{"compound": "a-SiO2 (4.1 OH/nm²)", "system": "reaction O-H* + O-SnI3* → (O)2SnI2* + HI (later ligand exchange; following O-H* + SnI4 → O-SnI3* + HI; the grafted Sn is bonded to one O of the surface), 1.45 nm² cell", "method": "r2SCAN+rVV10", "remark": "not checked against measurements; one patch of a glass that a learned potential made", "reaction energy ΔE with the products at infinite separation [eV]": 1.42, "reaction energy to the adsorbed products, before desorption [eV]": 1.08, "desorption energy of the gas-phase product [eV]": 0.35}
{"compound": "wurtzite gallium(III) nitride", "space_group": "P63mc", "system": "B–Mn defect pair (B_Ga–Mn_Ga), charge +2, spin 1, about Cs symmetry, nucleus: Ga with 4 N at 1.93 to 2.01 Å, 3.18 Å from the atom with the most spin, mean of 2 alike", "method": "PBEsol on HSE06 geometries", "CQ(⁶⁹Ga) [MHz]": 18.9, "∫(ρ↑ − ρ↓) dV over the atom's Voronoi cell [electrons]": 0.011}